First-principles data

1. cubic TaTi3Mn8Al4 (space group Pm-3m, no. 221): SevenNet-0 (machine-learned potential) Voigt–Reuss–Hill shear modulus 73.26 GPa, Young's modulus (Voigt–Reuss–Hill average) 195.4 GPa, highest Γ-point phonon frequency of the simulation cell 340.8 1/cm, ΔE_mix vs. Fm-3m TiMn2Al and Fm-3m TaMn2Al -11.17 meV per atom, Poisson's ratio (Voigt–Reuss–Hill average) 0.334, longitudinal acoustic velocity (polycrystalline average) 6.561 km/s
2. MnCoPtGa, (110)-oriented film, ~8 Å thick: LDA magnetic moment 1.1 μB/atom
3. (001)-oriented cubic PdSbF6 surface (space group Fm-3m, no. 225), 4.2 Å slab: PBEsol+DMFT maximum dynamically screened moment of a d shell in the paramagnetic state 0.975 Bohr magnetons, largest instantaneous d-shell magnetic moment 1.010 Bohr magnetons
4. tetragonal RhCo3 (space group P4/mmm, no. 123): PBEsol (remark: without LO-TO splitting) top zone-centre optical mode 248 1/cm
5. Ti2PdZn (space group I4/mmm): PET-MAD-S 1.6 (machine-learned potential) Voigt–Reuss–Hill shear modulus 41.40 GPa, Young's modulus (Voigt–Reuss–Hill average) 112.1 GPa, C11 155.6 GPa, C12 97.69 GPa, C13 119.4 GPa, C33 184.0 GPa
6. tetragonal La2Pt4Ga3Al (space group P-4m2, no. 115), neutral Pt(La) center, calculated in a cell of 30 atoms: HSE06 near-Fermi-level density of states (DOS, window half-width ≈ 0.4 eV) 0.500 states/eV per atom
7. (0001)-oriented trigonal EuCd2Sb2 surface (space group P-3m1, no. 164), 14.9 Å slab: r2SCAN surface energy σ 0.4 J m⁻²
8. YBr3 (space group R-3), sheet, 2 layers: HISS calculated E_g (direct) 5.871 eV, orientationally averaged effective hole mass (harmonic average) 3.761 m_0
9. Ag4ZnCdSi2S4Se4 (space group P1): rSCAN (remark: doubtful: it includes the strain energy of another functional's geometry) formation energy from the elements -0.5 eV atom⁻¹
10. (100)-oriented monoclinic Rb5H3Cl2 surface (space group C2/m, no. 12), 18.7 Å slab: r2SCAN+D3(BJ)-ATM+SOC IP 2.9 eV
11. monoclinic YWN3 (space group C2/c, no. 15): HSEsol calculated E_g (direct) 3.481 eV
12. monoclinic HfSi2 (space group C2/c, no. 15), Rh(Si) center (next to 4 Hf and 4 Si), 1 in every 20 substituted: HSE06 near-Fermi-level density of states (DOS, window half-width ≈ 0.4 eV) 0.232 states/eV per atom
13. tetragonal NbMoO5 (space group P4/nmm, no. 129): PBEsol+DMFT maximum dynamically screened moment of a d shell in the paramagnetic state 0.337 Bohr magnetons, largest instantaneous d-shell magnetic moment 1.588 Bohr magnetons
14. orthorhombic YHfCu10 (space group Pmmm, no. 47): r2SCAN near-Fermi-level density of states (DOS, window half-width ≈ 0.4 eV) 0.567 states/eV per atom
15. Hf3Ti2C5 (space group Immm), (010) surface, 9.0 Å film: optB88-vdW (remark: doubtful: it includes the strain energy of another functional's geometry) surface energy σ 2.0 J m⁻²
16. Cd4Hg2Se5Te (space group P3m1): HSE06 calculated max. energy gap near E_F 0.336 eV, calculated occupied-unoccupied gap 0.336 eV